Calculated properties

We ran r²SCAN+U on MnCrO2(OH)2 (P21/c) and found that its maximum on-site magnetic moment is 3.46 μ_B, its μ_0M_s is 1.27 T and its lowest energy among non-FM spin configurations, referenced to FM is 10 meV per magnetic atom.

We ran r2SCAN meta-GGA on Ti3Mn3MgCuO12 (P1) and found that its density is 4.76 g/cm^3, its energy relative to competing phases is 49 meV/atom, its cohesive energy per atom is 5.76 eV/atom and its density of states at the Fermi energy is 0.22 per eV per atom.